DD-r2SCANH with spin-orbit coupling gives antifluorite ORb₂ (#225) a difference between the lowest direct and fundamental band gaps (E_dir − E_g) in DD-r2SCANH of 0.71 eV.
DD-r2SCANH with spin-orbit coupling gives monoclinic B₃BeLiO₈Sr₂ (#14) a difference between the lowest direct and fundamental band gaps (E_dir − E_g) in DD-r2SCANH of 0.06 eV.
DD-r2SCANH with spin-orbit coupling predicts that RbBiO2 (R-3m) has a difference between the lowest direct and fundamental band gaps (E_dir − E_g) in DD-r2SCANH of 1.05 eV.
DD-r2SCANH with spin-orbit coupling predicts that K2GeCl6 (I4/m) has a difference between the lowest direct and fundamental band gaps (E_dir − E_g) in DD-r2SCANH of 0.00 eV.
DD-r2SCANH with spin-orbit coupling gives scheelite-type KO₄Tc a difference between the lowest direct and fundamental band gaps (E_dir − E_g) in DD-r2SCANH of 0.00 eV.
DD-r2SCANH with spin-orbit coupling gives monoclinic Ba₃O₉Si₂Sn (#15) a difference between the lowest direct and fundamental band gaps (E_dir − E_g) in DD-r2SCANH of 0.04 eV.
DD-r2SCANH with spin-orbit coupling gives trigonal B₂F₂O₃Pb (#157) a difference between the lowest direct and fundamental band gaps (E_dir − E_g) in DD-r2SCANH of 0.22 eV.
DD-r2SCANH with spin-orbit coupling gives cubic Cl₂RbTl (#225) a difference between the lowest direct and fundamental band gaps (E_dir − E_g) in DD-r2SCANH of 0.47 eV.
DD-r2SCANH with spin-orbit coupling predicts that trigonal CsO₆TaTe (#149) has a difference between the lowest direct and fundamental band gaps (E_dir − E_g) in DD-r2SCANH of 0.00 eV.
DD-r2SCANH with spin-orbit coupling gives As4Te3S3 (P21) a difference between the lowest direct and fundamental band gaps (E_dir − E_g) in DD-r2SCANH of 0.11 eV.
DD-r2SCANH with spin-orbit coupling gives rhombohedral C₂LiO₆Sb (#148) a difference between the lowest direct and fundamental band gaps (E_dir − E_g) in DD-r2SCANH of 0.13 eV.
DD-r2SCANH with spin-orbit coupling predicts that hexagonal AsLiZn (#186) has a difference between the lowest direct and fundamental band gaps (E_dir − E_g) in DD-r2SCANH of 0.02 eV.
DD-r2SCANH with spin-orbit coupling gives orthorhombic AsAuK₂ (#63) a difference between the lowest direct and fundamental band gaps (E_dir − E_g) in DD-r2SCANH of 0.03 eV.
DD-r2SCANH with spin-orbit coupling predicts that orthorhombic CuGaS₄Zn₂ (#31) has a difference between the lowest direct and fundamental band gaps (E_dir − E_g) in DD-r2SCANH of 0.00 eV.
DD-r2SCANH with spin-orbit coupling predicts that monoclinic BiNaO₂ (#15) has a difference between the lowest direct and fundamental band gaps (E_dir − E_g) in DD-r2SCANH of 0.00 eV.
DD-r2SCANH with spin-orbit coupling predicts that tetragonal As₄CuGaSi₂ (#82) has a difference between the lowest direct and fundamental band gaps (E_dir − E_g) in DD-r2SCANH of 0.19 eV.
DD-r2SCANH with spin-orbit coupling predicts that monoclinic C₂N₂S₂Sr (#15) has a difference between the lowest direct and fundamental band gaps (E_dir − E_g) in DD-r2SCANH of 0.09 eV.
DD-r2SCANH gives triclinic B₇Ca₉F₂Li₅O₂₁ (#1) a difference between the lowest direct and fundamental band gaps (E_dir − E_g) in DD-r2SCANH of 0.00 eV.
DD-r2SCANH with spin-orbit coupling predicts that cubic CdF₃Tl has a difference between the lowest direct and fundamental band gaps (E_dir − E_g) in DD-r2SCANH of 0.05 eV.
DD-r2SCANH with spin-orbit coupling gives Li2BaSnS4 (I-42m) a difference between the lowest direct and fundamental band gaps (E_dir − E_g) in DD-r2SCANH of 0.00 eV.
DD-r2SCANH with spin-orbit coupling predicts that orthorhombic Ba₂O₆VY (#38) has a difference between the lowest direct and fundamental band gaps (E_dir − E_g) in DD-r2SCANH of 0.07 eV.
DD-r2SCANH with spin-orbit coupling predicts that rhombohedral BaH₂O₁₀V₂Zn₃ (#166) has a difference between the lowest direct and fundamental band gaps (E_dir − E_g) in DD-r2SCANH of 0.18 eV.
DD-r2SCANH with spin-orbit coupling gives Zr2Te4O11Cl2 (P-1) a difference between the lowest direct and fundamental band gaps (E_dir − E_g) in DD-r2SCANH of 0.11 eV.
DD-r2SCANH with spin-orbit coupling predicts that monoclinic Ca₂I₆Sr (#12) has a difference between the lowest direct and fundamental band gaps (E_dir − E_g) in DD-r2SCANH of 0.25 eV.
DD-r2SCANH with spin-orbit coupling gives tetragonal Ga₂PtSe₄ (#87) a difference between the lowest direct and fundamental band gaps (E_dir − E_g) in DD-r2SCANH of 0.15 eV.
DD-r2SCANH with spin-orbit coupling predicts that tetragonal LiO₂Y has a difference between the lowest direct and fundamental band gaps (E_dir − E_g) in DD-r2SCANH of 0.01 eV.
DD-r2SCANH with spin-orbit coupling gives iodide sodalite (Al₃INa₄O₁₂Si₃) a difference between the lowest direct and fundamental band gaps (E_dir − E_g) in DD-r2SCANH of 0.00 eV.
DD-r2SCANH with spin-orbit coupling predicts that PbHg2Br3Cl3 (R3) has a difference between the lowest direct and fundamental band gaps (E_dir − E_g) in DD-r2SCANH of 0.08 eV.
DD-r2SCANH with spin-orbit coupling gives monoclinic Hg₄Mg₆P₁₀Sr₅ (#12) a difference between the lowest direct and fundamental band gaps (E_dir − E_g) in DD-r2SCANH of 0.00 eV.
DD-r2SCANH with spin-orbit coupling gives triclinic B₂Cd₂O₅ (#2) a difference between the lowest direct and fundamental band gaps (E_dir − E_g) in DD-r2SCANH of 0.02 eV.
DD-r2SCANH with spin-orbit coupling predicts that tetragonal K₂N₁₂Zn (#121) has a difference between the lowest direct and fundamental band gaps (E_dir − E_g) in DD-r2SCANH of 0.00 eV.
DD-r2SCANH with spin-orbit coupling predicts that rhombohedral Ag₂GeO₆W (#146) has a difference between the lowest direct and fundamental band gaps (E_dir − E_g) in DD-r2SCANH of 0.21 eV.